DFT results

With GLLB-SC, we obtain for Ba₃AsPO₈ (space group R3m, No. 160) (+1.5% strain applied along the [0001] axis) an electron effective mass m* of 0.58 mₑ.
Calculations on AlGa₃As₄ (space group Pmm2, No. 25) (+2% biaxial strain parallel to (100), zero out-of-plane strain) with PBEsol yield an electron effective mass m* of 0.03 mₑ.
Calculations on NaBr (space group Pm3̄m, No. 221) with r²SCAN yield an electron effective mass m* of 0.31 mₑ.
With PBE+D3(BJ), we obtain for Se (space group P3121) (+1.5% biaxial strain in the (0001) plane) an electron effective mass m* of 0.12 mₑ.
With PBE, we obtain for SnSiSe₄ (space group Fmm2, No. 42) an electron effective mass m* of 0.41 mₑ.
With PBEsol, we obtain for cubic BaZrO3 (space group Pm-3m) an electron effective mass m* of 0.48 mₑ.
With PBEsol, we obtain for natrite (Na₂CO₃) (+1% isotropic strain within the (010) plane) an electron effective mass m* of 0.62 mₑ.
With revTPSS, we obtain for CdPbSSe (space group R3m, No. 160) an electron effective mass m* of 0.22 mₑ.
With r2SCAN+rVV10, we obtain for MgAgBO₃ (space group P6₃/mmc, No. 194) an electron effective mass m* of 0.36 mₑ.
Calculations on Ga₄P₃As (space group Cm, No. 8) (-3% strain applied along the [010] axis) with SCAN yield an electron effective mass m* of 0.19 mₑ.
Calculations on MgCd₂Se₃ (space group P3m1, No. 156) (+1.5% strain applied along the [11̄00] axis) with PBEsol yield an electron effective mass m* of 0.09 mₑ.
Calculations on AgLi₄Br₅ (space group I4/mmm, No. 139) (under an applied pressure of 1 GPa) with optB88-vdW yield an electron effective mass m* of 0.38 mₑ.
With r²SCAN, we obtain for BaCaHf2O6 (space group I-42m) an electron effective mass m* of 0.97 mₑ.
Calculations on a 2D sheet of GaSBr with PW91 yield an electron effective mass m* of 0.76 mₑ.
Calculations on K₂Te (space group Fm3̄m, No. 225) with r2SCAN+D3(BJ) yield an electron effective mass m* of 0.31 mₑ.
With AM05, we obtain for Sn₂CdZn₃O₈ (space group Pm, No. 6) (-1.2% strain applied along the [001] axis) an electron effective mass m* of 0.16 mₑ.